HfCp(NMe2)3 adsorbed on a free sheet of graphene, molecular adsorption, coverage 0.77 nm⁻² by r2SCAN+rVV10 → shortest nonbonded distance from adsorbate H to surface C 2.65 Å, largest change in Hf-C bond length on adsorption -0.050 Å, largest change in Hf-N bond length on adsorption 0.024 Å